[HSE06+D3] orthorhombic S (sulphur) (space group Cmcm, #63), under 6 GPa pressure: lowest optical phonon at the zone centre (negative if imaginary) = 52.29 cm⁻¹
[r²SCAN] VGeAs (space group I4mm): lowest optical phonon at the zone centre (negative if imaginary) = 159.5 cm⁻¹
[PET-OMAD-S (machine-learned potential)] monoclinic strontium indium arsenide Sr₃In₂As₄ (space group C2/m, #12): lowest optical phonon at the zone centre (negative if imaginary) = 54.52 cm⁻¹
[MACE-MPA-0 (machine-learned potential)] AlB2-type zirconium diboride, under +6.75% shear between [112̄0] and [11̄00]: lowest optical phonon at the zone centre (negative if imaginary) = 390.2 cm⁻¹
[optB88-vdW] zincite (zinc(II) oxide), uniaxially strained by -0.5% along [11̄00]: lowest optical phonon at the zone centre (negative if imaginary) = 90.76 cm⁻¹
[r2SCAN+D3(BJ)] tetragonal InBa₂O₃Br (space group P4/nmm, #129), ε_biax = +2% in the (001) plane: lowest optical phonon at the zone centre (negative if imaginary) = 38.69 cm⁻¹, mean electronic relative permittivity = 4.029, long-wavelength refractive index (mean over directions) = 2.007
[PBEsol] rhombohedral Cd₄SSe₂Te (space group R3m, #160), ε_biax = -1% in the (101̄0) plane: lowest optical phonon at the zone centre (negative if imaginary) = 22.56 cm⁻¹
[r²SCAN] tetragonal Y₃CoNi₂ intermetallic (space group P4/mmm, #123): lowest optical phonon at the zone centre (negative if imaginary) = 65.98 cm⁻¹
[MACE-MPA-0 (machine-learned potential)] tetragonal CuPdAsO (space group P4/nmm, #129): lowest optical phonon at the zone centre (negative if imaginary) = 29.46 cm⁻¹
[HSE06] tetragonal Ta₅Hg intermetallic (space group P4/mmm, #123), in the Zr₅Hg lattice: lowest optical phonon at the zone centre (negative if imaginary) = -27.42 cm⁻¹
[r²SCAN] LaAuSO2 (space group P21), -3.6% biaxial strain in the (001) plane: lowest optical phonon at the zone centre (negative if imaginary) = 43.26 cm⁻¹
[optPBE-vdW] cubic ScNbRh₄ intermetallic (space group F4̄3m, #216): lowest optical phonon at the zone centre (negative if imaginary) = -109.7 cm⁻¹
[LDA] tetragonal NiCu₂Pt intermetallic (space group P4/mmm, #123): lowest optical phonon at the zone centre (negative if imaginary) = 143.5 cm⁻¹
[PBEsol] rhombohedral scandium lead tin oxide Sc₂PbSnO₆ (space group R3, #146), ε_biax = +1% in the (0001) plane: lowest optical phonon at the zone centre (negative if imaginary) = 79.17 cm⁻¹
[HSE06] monoclinic tantalum tungsten germanide TaWGe₂ (space group Pm, #6): lowest optical phonon at the zone centre (negative if imaginary) = 43.17 cm⁻¹
[PET-MAD-S 1.6 (machine-learned potential)] CdHg4STe4 (space group Imm2), on the lattice of MgHg4STe4: lowest optical phonon at the zone centre (negative if imaginary) = 16.50 cm⁻¹
[B3LYP] rhombohedral ZnK₂GeCl₆ (space group R3, #146), ε_biax = +1.5% in the (101̄0) plane: lowest optical phonon at the zone centre (negative if imaginary) = 36.06 cm⁻¹
[r²SCAN] CdZnSSe (space group P3m1), -1.6% biaxial strain in the (0001) plane: lowest optical phonon at the zone centre (negative if imaginary) = 25.24 cm⁻¹
[PET-OMat-S+D3(BJ) (machine-learned potential)] monoclinic PtSeSO₈ (space group Cm, #8), ε_biax = -0.8% in the (010) plane: lowest optical phonon at the zone centre (negative if imaginary) = 78.46 cm⁻¹
[r²SCAN] hexagonal CsBC (space group P6̄m2, #187): lowest optical phonon at the zone centre (negative if imaginary) = 123.9 cm⁻¹
[r²SCAN] Li7TaO6 (space group R3), -2.25% biaxial strain in the (11-20) plane: lowest optical phonon at the zone centre (negative if imaginary) = 182.0 cm⁻¹, mean electronic relative permittivity = 3.245, long-wavelength refractive index (mean over directions) = 1.802
[r²SCAN] trigonal Ag₂SrSeTe (space group P3m1, #156): lowest optical phonon at the zone centre (negative if imaginary) = 39.34 cm⁻¹
[PET-OMat-S (machine-learned potential)] copper(II) molybdate-III, ε_biax = -4.5% in the (010) plane (remark: not the ground state): lowest optical phonon at the zone centre (negative if imaginary) = 111.4 cm⁻¹
[PBEsol] tetragonal YPd₆Al intermetallic (space group P4/mmm, #123): lowest optical phonon at the zone centre (negative if imaginary) = 98.86 cm⁻¹, resistivity from phonons at 300 K (in the basal plane) = 24.43 μΩ cm, resistivity from phonons at 300 K (along c) = 20.35 μΩ cm, electron-phonon coupling constant λ = 0.319, electrons' mean free path at 300 K = 9.856 nm